Simulation summary

Calculations on hafnium titanate (P-4m2) with r2SCAN yield a calculated E_g (direct) of 2.838 eV.
With PBEsol0, we obtain for SnGeSe2 (Pm) (+1.2% shear strain between [001] and [010]) (remark: doubtful: the step to a band edge, which was taken from another method's bands, may not hold here) a calculated E_g (direct) of 1.013 eV.